Simulation summary

Within r2SCAN+rVV10, a C atom (bonded to 3 H and C) of intact adsorbed HNEtMe on pristine TiN(100) (coverage 0.86 per nm²) is found to have a shortest bond length C-H of 1.09 Å, a longest bond length C-H of 1.10 Å, a bond length C-C of 1.52 Å and a height above the adsorbate-free surface's top heavy atom of 3.1 Å.